Computed values

Task: estimate the ωB97M-V/SMD//B3LYP-D4 result for the first transition state in the aqueous cleavage of the Sn-O bond of Sn(CH3)2(OH)-OSn(OH)2CH3 (a cluster model of a tin-oxo resist) by F⁻ (3 further explicit waters, etchant at 1 mol/L, a path on which the metal first binds the new group; at this point: Sn-F forms and Sn-O breaks).
Answer: Sn-O Wiberg bond order (bond to the leaving group) 0.53, intrinsic atomic orbital charge on the central Sn 1.75 e, intrinsic atomic orbital charge on the leaving O -0.89 e and Sn-F Wiberg bond order (forming bond) 0.05

Q: What does ωB97M-V/SMD//B3LYP-D4 give for the second intermediate in the aqueous cleavage of the Sn-O bond of Sn(CH3)2(OH)-OSn(OH)2CH3 (a cluster model of a tin-oxo resist) by HF2⁻ (3 further explicit waters, etchant at 1 mol/L, a path on which the metal first binds the new group; at this point: with the bond whole and a new group other than water on the metal)?
A: The Sn-O Wiberg bond order (bond to the leaving group) is 0.62, the intrinsic atomic orbital charge on the central Sn is 1.76 e and the intrinsic atomic orbital charge on the leaving O is -1.01 e.

Task: estimate the ωB97M-V/SMD//B3LYP-D4 result for the first transition state in the aqueous cleavage of the Sn-O bond of Sn(CH3)2(OH)-OSn(OH)2CH3 (a cluster model of a tin-oxo resist) by HF with H3O⁺ (3 further explicit waters, etchant at 1 mol/L, its parts already together, a path on which the metal first binds the new group; at this point: Sn-F forms and H transfer).
Answer: Sn-O Wiberg bond order (bond to the leaving group) 0.40, intrinsic atomic orbital charge on the central Sn 1.73 e, intrinsic atomic orbital charge on the leaving O -0.84 e and Sn-F Wiberg bond order (forming bond) 0.07

Q: What does ωB97M-V/SMD//B3LYP-D4 give for the second transition state in the aqueous cleavage of the Sn-O bond of Sn(OH)3-OSn(OH)2CH3 (a cluster model of a tin-oxo resist) by HF2⁻ (3 further explicit waters, etchant at 1 mol/L, a path on which the metal first binds the new group; at this point: Sn-F forms)?
A: The Sn-O Wiberg bond order (bond to the leaving group) is 0.42, the intrinsic atomic orbital charge on the central Sn is 1.98 e, the intrinsic atomic orbital charge on the leaving O is -0.87 e and the Sn-F Wiberg bond order (forming bond) is 0.07.

Q: What does ωB97M-V/SMD//B3LYP-D4 give for the first transition state for Sn–O bond cleavage in Sn(OH)F2-OSn(OH)3 (SnO2 cluster model) by H3PO4 in water (3 further explicit waters, etchant at 1 mol/L, a path on which the metal first binds the new group; at this point: Sn-O forms)?
A: The Sn-O Wiberg bond order (bond to the leaving group) is 0.48, the intrinsic atomic orbital charge on the central Sn is 2.05 e, the intrinsic atomic orbital charge on the leaving O is -0.83 e and the Sn-O Wiberg bond order (forming bond) is 0.07.